Computed values

MgO (space group Fm-3m), B on Mg's site, charge 0, spin 1/2, about C3v symmetry, nucleus: Mg with 6 O at 2.03 to 2.12 Å and 1 B at 2.53 Å, 2.53 Å from the atom with the most spin, mean of 3 alike
functional: PBEsol on HSE06 geometries
magnesium-25 quadrupole coupling constant eQV_zz/h: -1.25 MHz
integrated spin magnetization in the atom's Voronoi volume: 0.008 electrons